{"formula": "BN", "sg": "F-43m", "case": "Mg on B's site next to interstitial H, charge 0, atom: Mg with 4 N at 1.82 to 1.84 Å, part of the defect", "xc": "PBEsol ΔSCF on r2SCAN geometries", "remark": "such values missed their lab check, which had only other elements; the frozen core may make Mg's shifts 10 to 20% too large", "Mg 2p XPS chemical shift vs. Mg on the B site (q = -1) [eV]": 1.39}
{"formula": "zinc-blende GaP", "sg": "F-43m", "case": "Si-for-Ga substitution neighboring a Mg-for-Ga substitution (Si(Ga)–Mg(Ga)), charge 0, atom: Mg with 4 P at 2.45 to 2.50 Å, part of the defect", "xc": "PBEsol ΔSCF on r2SCAN geometries", "remark": "such values missed their lab check, which had only other elements; one k-point can split like atoms by about 0.3 eV; the frozen core may make Mg's shifts 10 to 20% too large", "Mg 2p XPS chemical shift vs. Mg on the Ga site (q = -1) [eV]": 0.36}
{"formula": "periclase (MgO)", "case": "Hg-for-Mg substitution (Hg(Mg)), charge 0, atom: Mg with 6 O at 1.98 to 2.12 Å, 4.3 Å from the defect", "xc": "r2SCAN ΔSCF", "remark": "such values missed their lab check, which had only other elements; the frozen core may make Mg's shifts 10 to 20% too large", "Mg 2p core-level shift relative to the perfect crystal [eV]": -0.25, "initial-state Mg 2p binding-energy shift with respect to the pristine crystal [eV]": -0.18, "final-state term of the Mg 2p CLS (referenced to the defect-free bulk) [eV]": -0.07}